Computed values

At the HSE06 hybrid DFT level, B substituting for C (site 5 of 6) in Ta2TiSi3C6 (space group No. 156) (1 out of 18) (remark: doubtful: the cell isn't fully relaxed) shows a substitution energy of 1.39 eV.

According to vdW-DF3-opt1, In substituting for Ti in D022 TiAl3 (space group I4/mmm) (1 in 16) (remark: doubtful: it includes the strain energy of another functional's geometry) has a substitution energy of 2.82 eV.

According to HSE06 hybrid DFT, Cl substituting for S in Cu2ZnSiS2Te2 (space group No. 42) (1 out of 8) (remark: doubtful: it includes the strain energy of another functional's geometry) has a substitution energy of 0.78 eV.

At the DFT (PBEsol) level, Bi substituting for Cu in stannite Cu2HgSiTe4 (space group I-42m) (1 in 8) (remark: doubtful) shows a substitution energy of 2.08 eV.

According to DFT (PBEsol), Se substituting for O (next to 4 In) in In3AlO6 (space group No. 187) (1 out of 18) has a substitution energy of 2.64 eV.

According to HSE06 hybrid DFT, Sb substituting for As (site 3 of 6) in InGa7P2As6 (space group No. 8) (1 out of 12) has a substitution energy of 0.60 eV.

According to HSE06 hybrid DFT, Hg substituting for Al in MoSi2-type Au2Al (1 out of 9) has a substitution energy of 1.60 eV.

According to r2SCAN meta-GGA, Ti substituting for Ta in Ta3Ir (space group Pm-3n) (1 in 24) (remark: doubtful) has a substitution energy of -0.22 eV.